First-principles data

According to PET-OMat-S (machine-learned potential), Mn3Nb2Ru3 [No. 65] has a bulk modulus B of 206 GPa. According to SevenNet-0 (machine-learned potential), Hf4CoGa [No. 124] has a bulk modulus B of 120 GPa. According to PBEsol, Zr2MoSi2 [No. 127] has a bulk modulus B of 176 GPa. At the PET-OMat-S (machine-learned potential) level, Hf4NbCrN6 [No. 38] shows a bulk modulus B of 221 GPa. According to r²SCAN, TiAgNiGa [No. 216] has a bulk modulus B of 152 GPa. According to MACE-MPA-0 (machine-learned potential), V4WCr3N4 [Amm2] has a bulk modulus B of 152 GPa. At the r²SCAN level, Fe5WSi4 [No. 123] shows a bulk modulus B of 289 GPa. At the PBEsol level, MoMnAs [P-43m] shows a bulk modulus B of 195 GPa.